DFT results

titanium nitride (No. 225), vacancy-assisted Be migration, Ti-site substitutional–vacancy pair, vacancy also on the Ti site / DFT-r2SCAN / Q_Bader(Be), lowest-energy state 1.74 e / magnetic moment of the beryllium atom in the minimum-energy configuration 0 Bohr magnetons / defect relaxation volume in the ground state -5.7 Å3 / minimum Be-N distance in the ground state 1.72 Å